First-principles data

[WC] Cu₃Si₂ [R3̄m, rhombohedral]: ΔEf = 0.0 eV atom⁻¹
[PET-OMat-S (machine-learned potential)] ferroelectric LiNbO₃ [R3c, rhombohedral], under biaxial strain of -0.5% in the (112̄0) plane: frequency of the lowest Γ-point optical mode (negative values denote imaginary frequencies) = 132.7 1/cm